- Na2BaMgPNO8 (P3): PBE+D3 (remark: doubtful: it includes the strain energy of another functional's geometry) excess enthalpy over a mechanical mixture of P-3 Na2BaMgP2O8 and P-3 Na2BaMgN2O8 8.684 meV per atom